Simulation summary

compound & symmetry & method & σ$_{aa}$/τ at zero doping and T = 900 K [×10¹⁸ per Ω m s] & ratio of c-axis electrical conductivity to relaxation time at 900 K without doping [×10¹⁸ per Ω m s] \\
\hline
CuCd2InS4 & I-42m & HSE06 + spin-orbit coupling & 0.00091 & 0.00087 \\